First-principles data

compound	space group	system	functional	remark	result
In(NO3)3	Cc	F on O's site, site 4a at 0.04 0.33 0.81	r2SCAN with HSE06 band edges	-	unpaired electrons (charge +1) 0.00; unpaired electrons (charge 0) 1; unpaired electrons (charge -1) 0.00
Ba2LaTaO6	C2/m, no. 12	Ba_La defect	r2SCAN with HSE06 band edges	-	unpaired electrons (charge +1) 0.00; unpaired electrons (charge 0) 1; unpaired electrons (charge -1) 0.00
RbBS3	P21/c, no. 14	P_S defect, site 4e at 0.43 0.68 0.67	r2SCAN with HSE06 band edges	-	unpaired electrons (charge +1) 0.00; unpaired electrons (charge 0) 1; unpaired electrons (charge -1) 0.00
Ba2LaNbO6	C2/m, no. 12	W_Nb defect	r2SCAN with HSE06 band edges	further charges may be stable	unpaired electrons (charge +1) 0.00; unpaired electrons (charge 0) 1
Cu2MgSiS4	Pmn21	Co on Mg's site	r2SCAN with HSE06 band edges	-	unpaired electrons (charge 0) 3; unpaired electrons (charge -1) 2
BaSr4Au2O8	I4/mmm, no. 139	V_Au defect	r2SCAN with HSE06 band edges	-	unpaired electrons (charge +3) 0.00; unpaired electrons (charge +2) 1; unpaired electrons (charge 0) 1; unpaired electrons (charge -1) 0.00; unpaired electrons (charge -2) 1; unpaired electrons (charge -3) 0.00
potassium tetrabromoindate	Pnna, no. 52	Sn_In defect	r2SCAN+rVV10 with HSE06 band edges	-	unpaired electrons (charge +1) 0.00; unpaired electrons (charge 0) 1; unpaired electrons (charge -1) 0.00
Ba4Ti3O10	Fmm2, no. 42	F_O defect, site 8c at 0 0.2 0.52	r2SCAN with HSE06 band edges	-	unpaired electrons (charge +1) 0.00; unpaired electrons (charge 0) 1